formula	symmetry	theory	remark	enthalpy of formation [eV per atom]
Lu<sub>8</sub>AsP<sub>3</sub>Sb<sub>4</sub>	I4/mmm, No. 139	BEEF-vdW	doubtful: it includes the strain energy of another functional's geometry	-1.11
In2Sn7	P-31m	vdW-DF2	-	0.13
Al<sub>5</sub>PAs<sub>4</sub>	R-3m, No. 166	PET-OMAD-S (machine-learned potential)	-	-0.26
Pt<sub>2</sub>ZrS<sub>3</sub>Te<sub>3</sub>	P3m1, No. 156	HSE06	doubtful: it includes the strain energy of another functional's geometry	-0.70
Li<sub>7</sub>Au<sub>2</sub>	P-31m, No. 162	MS2	doubtful: it includes the strain energy of another functional's geometry	-0.24
Zr<sub>3</sub>Ti<sub>2</sub>VCu<sub>2</sub>	C2, No. 5	r²SCAN	-	0.03
TaMoReSe<sub>6</sub>	Cm, No. 8	rev-vdW-DF2	-	-0.65
Cd3Be2Se4Te	Imm2	PBEsol	-	-0.54
Co<sub>3</sub>Cu<sub>7</sub>	C2/m, No. 12	WC	doubtful: it includes the strain energy of another functional's geometry	0.17
Ba<sub>2</sub>NiAl	R3m, No. 160	HSE06	-	-0.13
Sr<sub>2</sub>SnSb<sub>2</sub>	Immm, No. 71	HSE06	doubtful: it includes the strain energy of another functional's geometry	-0.80
Y3Sc3AsSe5	Cm	PBEsol	-	-1.74
CaSnN2	Pmmn	RPA@r²SCAN	-	-0.37
MgCeRu<sub>2</sub>P<sub>2</sub>	P-3m1, No. 164	N12	-	-0.88
LaZnPO	R-3m, No. 166	HSE06	doubtful: it includes the strain energy of another functional's geometry	-2.04
In<sub>3</sub>Al<sub>5</sub>PAs<sub>7</sub>	Pm, No. 6	LDA	doubtful: it includes the strain energy of another functional's geometry	-0.37